the aqueous conversion of [Zr(NH3)(OH)2(H2O)5]²⁺ (dodecahedral, singlet) to [Zr(NH3)(OH)2(H2O)3]²⁺ (octahedral, singlet) (balanced with H2O(l)) was studied in r2SCAN-D4/SMD//B3LYP-D4 with no outer waters (remark: not checked against measurements), where its standard Gibbs energy change at 25 °C equals -12.1 kJ/mol. A Ga atom (neighbours O at 1.81, 1.89, 2.01 and 2.15 Å; H at 1.67 Å; nearest metal Zn at 3.11 Å; 1.67 Å from the defect) at an O vacancy holding one H (charge -1; as H on metal; the missing O was bonded to 1 In and 2 Ga; nearest metals Ga at 1.7 Å, Ga at 1.8 Å, In at 2.5 Å, Ga at 3.4 Å and Zn at 3.4 Å) in amorphous InGaZnO4 (cooled at 270 K/ps) was studied in LAK ΔSCF on r2SCAN geometries (remark: not checked against measurements; a learned potential made the glass; metals trap two of the electrons, and in HSE06 such forms are almost never as stable as charge +1; includes a lasting rearrangement of the glass; without the cell's charged background, about 0.2 eV higher per unit of positive charge), where its ΔEB(Ga 2p) with respect to the pristine-film Ga average equals 0.09 eV. Within r2SCAN+rVV10, the reaction O-H* + In(NMe2)3 → O-In(NMe2)2* + HNMe2 (first ligand exchange) on hydroxylated wurtzite ZnO(0001), with 5.6 bridging OH per nm² (1.08 nm² cell) (remark: the polar slab has an unscreened field) is found to have a net Bader charge of the reacting In atom at the saddle point of 1.80 e and a net Bader charge of the reacting N atom at the saddle point of -1.18 e. a single Mo adatom on Ta(110) with Mg in a quarter of its top layer was studied in transition-state theory on PBEsol with r2SCAN+rVV10's prefactor (remark: not checked against measurements; a lower route may have been missed; the adatom is metastable, as it's lower once it enters or rearranges the surface; the added element's arrangement is assumed), where its jump rate per path along the easiest diffusion direction at 25 °C equals 1.8e-16 s⁻¹, its jump rate per path along the easiest diffusion direction at 100 °C equals 1e-10 s⁻¹, its jump rate per path along the easiest diffusion direction at 250 °C equals 0.00039 s⁻¹ and its jump rate per path along the easiest diffusion direction at 400 °C equals 1.7 s⁻¹. the initially clean (0001) facet of α-phase Al₂O₃ with HBr adsorbed to a surface density of 7.3 × 10¹⁴ molecules/cm² (simulation cell with a 1.37 nm² cross-section parallel to the surface) was studied in r2SCAN+rVV10 (remark: a rebuilt layer, which a real surface needn't reach; from a provisional projection), where its mean ICOHP of the intact O–Al back bonds before modification, for surface O bonded to 1 H of the added atoms equals -5.69 eV and its mean ICOHP per intact O–Al back bond in the modified surface, surface O carrying 1 added H equals -4.29 eV. gaseous OsO3F2 (name: difluorotrioxoosmium) was studied in binary-encounter-Bethe (BEB) theory on Hartree-Fock orbitals with an ωB97M-V threshold (remark: not checked against measurements; its ionization threshold is unsure; Hartree-Fock's electronic state may differ from DFT's), where its 200 eV total electron ionisation (EI) cross-section equals 7.98 Å², its 500 eV total electron ionisation (EI) cross-section equals 5.30 Å² and its 1000 eV total electron ionisation (EI) cross-section equals 3.38 Å². Within one-shot HSE06 on r2SCAN+rVV10 orbitals and geometries, a freestanding (001)-oriented monoclinic HfO₂ (P21/c) thin film with a thickness of 6 cation layers (2 O replaced by NH on each surface per 26 Å² cell) (remark: not checked against measurements) is found to have a specific surface energy (mean of both faces, relative to the crystal and free NH3 and H2O at 0 K) of 2.8 J/m^2, an E_form referenced to monoclinic P21/c bulk and free molecular NH₃ and H₂O at 0 K of 761.5 meV per cation and a reaction energy relative to the bare film per O replaced by NH, with NH₃ consumed and H₂O released (negative if favorable) of 0.954 eV. the aqueous cleavage of the Si-O bond of Si(NH2)(OH)2-OSiH3 (a cluster model of silicon oxynitride) by water (3 further explicit waters, in pure water, associative path) was studied in LC-ωPBE-D3(BJ)/SMD//B3LYP-D4 (remark: this method missed its lab check; probably overstates the barrier, as another protonated group would leave first), where its Gibbs free energy barrier at 25 °C (largest rise from the reactants or any preceding minimum) equals 70.3 kJ/mol and its log10 of the per-bond transition state theory rate in s⁻¹ at 25 °C in pure H2O equals 0.5. Within r2SCAN + Landauer transport, the (112) twin boundary of C54-structured TiSi₂ (with a the shortest axis and c the longest) (remark: this method missed its lab check on pure metals' clean boundaries) is found to have a resistance–area product (RA) of 1.56 fΩ m², a mean electron reflectivity of 49.3 % and a G/A (Landauer) of 0.3152 ×10¹⁵ S/m². InSe (3 ML, AbbA BccB CaaC stacking) (anion positions in capital letters, lowest atomic plane first) was studied in r2SCAN+rVV10, where its unit-cell parameter frozen at the single-layer value equals 4.005 Å. a freestanding (100)-oriented monoclinic ZrO₂ (P21/c) thin film with a thickness of 6 cation layers (2 O removed per 28 Å² of each surface, with 2 F added in place of each) was studied in r2SCAN on r2SCAN+rVV10 geometries (remark: not checked against measurements), where its specific surface energy (mean of both faces, relative to the crystal and free HF and H2O at 0 K) equals -1.0 J/m^2, its E_form referenced to monoclinic P21/c bulk and free molecular HF and H₂O at 0 K equals -295.6 meV per cation, its energy of the exchange reaction between the bare film and HF, evolving H₂O, per O replaced by 2 F (negative if exothermic) equals -2.383 eV and its absolute vacuum-level difference between the two surfaces equals 0.00 eV. Within LDA, wurtzite GaN with 4.17% B on the cation sublattice ((0001) film with εxx = εyy = -2% in the film plane, one Ga₄₆B₂N₄₈ SQS supercell, all dipoles reversed together via the layered hexagonal structure) (remark: not checked against measurements) is found to have a switching barrier Eb of 638.3 meV per formula unit and an energy of the switched state relative to the initial state, with the dopant sites unchanged of 0.0 meV per formula unit. the gas-phase reaction BMe2(NHEt) → BMe2(NH2) + C2H4 was studied in ωB97M-V//PBE0-D3(BJ) (remark: not checked against measurements), where its HTS − H_reactants at 298 K, single step equals 349.8 kJ/mol, its GTS − G_reactants at 298 K and 1 bar, single step equals 350 kJ/mol, its GTS − G_reactants at 500 K and 1 bar, single step equals 350 kJ/mol and its GTS − G_reactants at 700 K and 1 bar, single step equals 349 kJ/mol. the gas-phase dissociative ionization e⁻ + RuMe(CO)2 → Ru(CO)2 + CH3⁺ + 2 e⁻ was studied in CCSD(T)//ωB97X-D3(BJ) (remark: not checked against measurements), where its thermochemical threshold at 0 K equals 11.89 eV. a Ga dangling bond (backed by two As and one O) with added F near the interface of Al2O3 on cation-terminated In0.5Ga0.5As(001) (0.4 Å into the In0.5Ga0.5As from interface 1, the upper cation-terminated (001) face of In0.5Ga0.5As against Al2O3) was studied in HSE06 (remark: one site in one model; the site was built around H, so may be tight; a lower structure may be missing; not checked against measurements), where its binding energy (positive if bound) relative to interstitial F 6.6 Å into the In0.5Ga0.5As (Fermi level at the VBM of In0.5Ga0.5As) equals 1.77 eV, its binding energy (positive if bound) relative to interstitial F 6.6 Å into the In0.5Ga0.5As (Fermi level at mid-gap of In0.5Ga0.5As) equals 1.93 eV and its binding energy (positive if bound) relative to interstitial F 6.6 Å into the In0.5Ga0.5As (Fermi level at the CBM of In0.5Ga0.5As) equals 1.93 eV. Within r2SCAN-D4/SMD//B3LYP-D4, the aqueous oxidation of the Ge-H bond of GeH(GeH3)2-H (a cluster model of germanium) by H2O2 (1 further explicit water, etchant at 1 mol/L, one-step oxidation) (remark: this method missed its lab check; the change with temperature is unreliable; B3LYP-D4 and ωB97M-V disagree, so the saddle may be misplaced; ωB97M-V's barriers for Ge and SiGe are far above those from measured etch rates) is found to have a log10 of the pseudo-first-order Eyring rate constant per bond in s⁻¹ at 80 °C and 1 mol/L etchant of -1.1. Within r2SCAN, the Σ75 (7-51)[11-2] symmetric tilt grain boundary in fcc Au (remark: not checked against measurements) is found to have a bulk work of separation W_sep for the same planes as the GB of 2.19 J/m^2. Within r2SCAN, interstitial H in amorphous In-Zn oxide (In:Zn = 1:2) (156-atom sample no. 3) (remark: a learned potential made the glass; not checked against measurements) is found to have a mean O-site energy relative to the most stable form identified, over all O sites, +1 charge state of 0.99 eV and an energy standard deviation across all O sites, charge +1 of 0.34 eV. a free-standing (001) film of 6 cation layers cut from β (C2/m) Ga2O3 (indexed on a 12.2 × 3.0 × 5.8 Å cell, 2×1 cell, with 2 NH3 taken up on each face per 37 Å² cell) was studied in one-shot HSE06 on r2SCAN+rVV10 orbitals and geometries (remark: not checked against measurements; sensitive to the arrangement of H; the k-mesh can miss a band edge), where its E_vac − E_VBM at the surface with the higher E_vac equals 6.82 eV, its ionization potential (IP) at the face with the lower vacuum level equals 6.38 eV, its E_vac − E_CBM at the surface with the higher vacuum level equals 2.95 eV, its EA (lower-vacuum-level face) equals 2.52 eV and its computed E_gap (counting any surface states) equals 3.9 eV. Within r2SCAN + T-matrix and Boltzmann transport, a substitutional Ca dopant in C (carbon) (No. 227) (defect charge -1, spin moment 1 μB, 1×10²⁰ defects per cm³, phonon-electron scattering not included) (remark: this method missed its lab check on dopants that give free carriers; leaves out scattering by the defect's spin or reorientation) is found to have an avg. phonon-defect relaxation rate 1/τ_def (f = 4 THz) of 240 ns⁻¹, an avg. phonon-defect relaxation rate 1/τ_def (f = 6 THz) of 290 ns⁻¹, an avg. phonon-defect relaxation rate 1/τ_def (f = 8 THz) of 240 ns⁻¹, an avg. phonon-defect relaxation rate 1/τ_def (f = 12 THz) of 75 ns⁻¹, an avg. phonon-defect relaxation rate 1/τ_def (f = 16 THz) of 150 ns⁻¹ and an avg. phonon-defect relaxation rate 1/τ_def (f = 24 THz) of 130 ns⁻¹. Cu-doped Mo(110) (one substitutional dopant, site 4.4 Å below the surface) was studied in rev-vdW-DF2, where its perpendicular height of copper measured from the outermost atoms of the clean surface equals -4.41 Å, its off-center displacement of Cu equals 0.04 Å, its d_min(Cu–Mo) equals 2.72 Å, its AIM atomic charge q_Cu equals -0.33 e and its largest atomic displacement in the host lattice equals 0.07 Å. the gas-phase ion-pair formation e⁻ + CS → C⁻ + S⁺ + e⁻ was studied in PBE0-D3(BJ)//ωB97X-D3(BJ) (remark: not checked against measurements), where its thermochemical threshold at 0 K equals 16.20 eV. Within DD-PBE0 on HSE06 geometries, a H interstitial next to C replacing Si in β-trisilicon tetranitride (charge 0, spin 1/2, about Cs symmetry, nucleus: C with 3 N at 1.44 to 1.47 Å, part of the defect and with the most spin) (remark: this charge is never the stable one) is found to have a carbon-13 contact hyperfine coupling of 244 MHz, an axial component b of the carbon-13 hyperfine tensor (A∥ = a + 2b) of 71.0 MHz and a site spin magnetisation (Voronoi-cell integration) of 0.616 electrons. C replacing B in c-boron nitride (charge 0, spin 1/2, about C3v symmetry, nucleus: B with 4 N at 1.55 to 1.56 Å, 2.35 Å from the atom with the most spin, mean of 3 alike) was studied in r2SCAN on HSE06 geometries (remark: this charge is never the stable one; in a test radical the isotropic part was over 25% off the all-electron value), where its isotropic component of the boron-11 hyperfine interaction equals 19.4 MHz and its b(¹¹B) (A∥ = a + 2b) equals 1.22 MHz.